Simulation summary

Ba3Hf2ZrO9 (space group P-3m1) was studied in HSE, where its average volume per atom equals 14.6 Å3/atom.
Within PET-OMat-S (machine-learned potential), Hf2BiN (space group P63/mmc) (remark: doubtful: it relaxed to a cell whose proportions differ from the given one's by over 8%) is found to have an average volume per atom of 17.8 Å3/atom.
Y2Sc3N5 (space group C2/m) was studied in LC-ωPBE, where its calculated lowest direct bandgap equals 6.624 eV.
Within r²SCAN, RuCd2 (space group P4/mmm) (fixed RuIn2 cell) (remark: doubtful: the cells may be in different spin or electronic states, so their differences needn't come from the stated change) is found to have a DOS within ~0.2 eV of E_F of 0.815 states/eV per atom and a mean Fermi velocity ⟨v_F⟩ of 4.121 10⁵ m/s.